4H-SiC (P63mc), B on Si's site next to Ga on Si's site, 4H polytype, charge -1, C1 symmetry
functional: HSE06 at r2SCAN's lattice
shortest defect bond length d_B-C from a single-k-point calculation in the 96-site supercell: 1.678 angstrom